DFT results

compound, symmetry, method, cell volume per atom [Å³ per atom]
F4 Li1 Tl1, R-3m, SevenNet-0 (machine-learned potential), 13